Calculated properties

LAK on r2SCAN geometries predicts that an O atom (bonded to 1 In and 2 Zn; 2.74 Å from the defect) at interstitial H (charge -1; as H on metal; nearest metals In at 1.9 Å, In at 1.9 Å, In at 3.0 Å, In at 3.1 Å and In at 3.4 Å) in amorphous In-Zn oxide (In:Zn = 2:1) (remark: such values missed their lab check; a learned potential made the glass; the structure isn't a minimum in HSE06; usually not the lowest form at this charge) has a ¹⁷O quadrupolar coupling constant C_Q of -4.98 MHz.

PBEsol on r2SCAN+rVV10 geometries predicts that V_O at the 180° (010) domain wall in orthorhombic Pca2_1 Hf0.5Zr0.5O2 (tetragonal pattern: kept, polar layers: in register, cation order: alternating planes along c, defect charge: +2, position in nonpolar parent cell: (0.25, 0.25, 0.25), O site coordination: 4, wall area per defect: 53 Å²) (remark: not checked against measurements; the wall slides freely from some places; uncorrected for its images' field, which can attract the wall) has a defect binding energy at the domain wall, where positive values favour binding of 0.737 eV.

optB88-vdW//rev-vdW-DF2 predicts that an adlayer of chd on Ru/Si-terminated CsCl-type RuSi(110) (1.7 nm² cell, chd: 1,3-cyclohexadiene) (remark: not checked against measurements; at best metastable in rev-vdW-DF2; a forced packing, past saturation) has a mean adsorption energy per adsorbate at 4.1 per nm² (negative values mean binding) of -0.31 eV.

r2SCAN+rVV10//rev-vdW-DF2 predicts that CH3CH adsorbed on Si-terminated ZrSi2(021) (axes c < a < b) (remark: the same calculation in rev-vdW-DF2 missed its lab check) has a formation energy referenced to gas-phase CH4 and H2 of 1.29 eV.

rev-vdW-DF2 with spin-orbit coupling gives a parallel bilayer of WS2 on MoS2 in AbA BcB stacking (sites lettered from the bottom, anions in capitals, strained to a common lattice, doped by two symmetric gates, carriers at 300 K, atoms held fixed) (remark: not checked against measurements) a fraction of the doped electrons in layer 1 from the bottom at n = 0.3×10¹³ cm⁻² of 0.91, a fraction of the doped electrons in layer 2 from the bottom at n = 0.3×10¹³ cm⁻² of 0.09, a fraction of the doped electrons in layer 1 from the bottom at n = 1×10¹³ cm⁻² of 0.86, a fraction of the doped electrons in layer 2 from the bottom at n = 1×10¹³ cm⁻² of 0.14, a fraction of the doped electrons in layer 1 from the bottom at n = 3×10¹³ cm⁻² of 0.76 and a fraction of the doped electrons in layer 2 from the bottom at n = 3×10¹³ cm⁻² of 0.24.

r2SCAN with HSE06 band edges predicts that W on the Ge site (WGe) in zinc-blende Ge0.5Si0.5 in F-43m (remark: a further charge may be stable) has a highest stable charge state of 0.00 e.

PBE0-D3(BJ)/SMD//B3LYP-D4 with 12 explicit outer waters gives the aqueous half-reaction [WO(OH)(H2O)4]²⁺ + e⁻ ⇌ [W(OH)3(H2O)3]⁺ (remark: the method's mean absolute error on like measurements is 0.19 V) a standard reduction potential E° versus the standard hydrogen electrode of -0.74 V.

ωB97X-D3(BJ) predicts that gaseous tBu-amd⁻ (singlet, anion of: the neutral radical of the N,N'-di-tert-butylacetamidinato ligand) has a length of the shortest C-H bond of 1.098 Å, a longest C–H bond distance of 1.107 Å, an internuclear distance of the C–C bond of 1.542 Å, a length of the shortest C-N bond of 1.325 Å and a longest C–N bond distance of 1.460 Å.